We ran r²SCAN on hexagonal GaN in P6_3mc (wurtzite-type, uniaxial tension along [0001] superimposed on a constant 8 GPa hydrostatic pressure, other stresses relaxed, stress and strain excluding the hydrostatic preload) and found that its transverse strain (perpendicular to the load and to [2-1-10], at 1% tensile strain) is -0.2 %, its transverse strain (perpendicular to the load and to [2-1-10], at 2.5% tensile strain) is -0.5 %, its transverse strain (perpendicular to the load and to [2-1-10], at 5% tensile strain) is -1.0 %, its transverse strain (perpendicular to the load and to [2-1-10], at 7.5% tensile strain) is -1.3 %, its transverse strain (perpendicular to the load and to [2-1-10], at 10% tensile strain) is -1.6 % and its transverse strain (perpendicular to the load and to [2-1-10], at 12.5% tensile strain) is -1.7 %. When the gas-phase dissociative ionization e⁻ + SiHMe(OEt) → SiHMe⁺ + OEt + 2 e⁻ is calculated with B2GP-PLYP-D3(BJ)//ωB97X-D3(BJ) (remark: not checked against measurements; a structure keeps a stray imaginary mode), the thermochemical threshold energy at 0 K is 12.02 eV.